{"formula": "*Mo(PF3) → *Mo + *PF3 on Mo(110)", "xc": "r2SCAN+rVV10//rev-vdW-DF2", "remark": "the same calculation in rev-vdW-DF2 missed its lab check; no saddle, as the path falls straight to the products", "Ea along the proposed path (from the adsorbed reactant) [eV]": 0.33}